Calculations on Fm-3m Pt(111) on P63/mmc NiAs(10-10), fit 2 with r²SCAN+rVV10 yield an ideal work of separation (W_sep) of 2.81 J m⁻², a shortest nearest-neighbour distance across the interface of 2.33 angstrom and a work function difference (Pt minus NiAs) of 0.770 eV.
With r²SCAN+rVV10, we obtain for thorium digermanide (ThGe2) in No. 63 a work of adhesion W_ad on MgO(001) (r2SCAN+rVV10) of 0.66 J m⁻², an interfacial energy with MgO(001) (r2SCAN+rVV10) of 1.82 J m⁻² and a wetting ratio W_ad/2γ with MgO(001) (r²SCAN+rVV10) of 0.27.
With r²SCAN+rVV10, we obtain for an Ag (111)/anatase-type TiO2 (101) stack (remark: this method failed a lab check: a work of adhesion's change between two substrates) a separation work of 0.660 J m⁻², a W_ad (capped at 2γ_metal) of 0.657 J m⁻² and a Young–Dupré contact angle of 118 deg.
With r²SCAN, we obtain for a Be contact to AlGaAs2 (001) an areal energy density of the interface of 1.61 J m⁻².
With r²SCAN+rVV10, we obtain for Au (110) (Fm-3m) on top of AlInAs2 (100) (P-4m2) [zincblende (110)] (remark: this method failed a lab check: work of separation) an ideal work of separation (W_sep) of 1.46 J m⁻².
Calculations on Sn (110) (I41/amd) on top of FeSi (110) (P213) with r²SCAN+rVV10 (remark: this method failed a lab check: work of separation) yield an ideal work of separation (W_sep) of 2.44 J m⁻².
With r²SCAN+rVV10, we obtain for NaBiO3 (0001) (R-3) on top of BaSnO3 (100) (Pm-3m) an ideal work of separation (W_sep) of 0.848 J m⁻², a shortest nearest-neighbour distance across the interface of 2.24 angstrom and an interface dipole barrier of -1.52 eV.
Calculations on Pm-3m YbIn(110) on Fm-3m ZrO2(110) with r²SCAN+rVV10 (remark: this method failed a lab check: work of separation) yield an ideal work of separation (W_sep) of 2.50 J m⁻².
Calculations on a CuRhO2 (10-11) (R-3m)/AgAlTe2 (103) (I-42d) junction, coincidence cell 2 with r²SCAN+rVV10 with HSE06 band edges yield a ΔE_v (CuRhO2 relative to AgAlTe2) of -0.471 eV and a ΔE_c (CuRhO2 relative to AgAlTe2) of -0.142 eV.
With r²SCAN+rVV10, we obtain for VB (010) (Cmcm) on top of AuSn (10-11) (P63/mmc), coincidence cell 3 an ideal work of separation (W_sep) of 3.50 J m⁻², a shortest nearest-neighbour distance across the interface of 2.61 angstrom and a work function difference (VB minus AuSn) of -0.277 eV.
With r²SCAN+rVV10, we obtain for V5Si3 (100) (I4/mcm) on top of CuAl2 (101) (I4/mcm) an ideal work of separation (W_sep) of 3.69 J m⁻², a shortest nearest-neighbour distance across the interface of 2.32 angstrom and a work function difference (V5Si3 minus CuAl2) of -0.968 eV.
Calculations on F-43m AlP(110) on Pmc21 ScAlN2(010) [wurtzite (10-10)], fit 2 with r²SCAN+rVV10 yield an ideal work of separation (W_sep) of 1.41 J m⁻², a shortest nearest-neighbour distance across the interface of 1.78 angstrom and an interface dipole barrier of 3.28 eV.
Calculations on R-3m KLaS2(10-14) on Pm-3m BaSnO3(110) with r²SCAN+rVV10 yield an ideal work of separation (W_sep) of 0.825 J m⁻², a shortest nearest-neighbour distance across the interface of 2.40 angstrom and an interface dipole barrier of -0.375 eV.
With r²SCAN+rVV10 with HSE06 band edges, we obtain for a SrCuAs (0001) (P63/mmc)/Sr4As2O (101) (I4/mmm) junction, coincidence cell 2 a ΔE_v (SrCuAs relative to Sr4As2O) of 1.22 eV and a ΔE_c (SrCuAs relative to Sr4As2O) of -0.00104 eV.
Calculations on a CuGaO2 (01-12) (R-3m)/InGaAs2 (100) (P-4m2) [zincblende (110)] junction, coincidence cell 2 with r²SCAN+rVV10 with HSE06 band edges yield a ΔE_v (CuGaO2 relative to InGaAs2) of -0.791 eV and a ΔE_c (CuGaO2 relative to InGaAs2) of 1.09 eV.
Calculations on the a-HfO2–HfTi interface with r²SCAN (remark: a learned potential made the glass) yield a vacuum work function of the separated metal slab of 3.57 eV and a rigid work of separation of 4.14 J m⁻².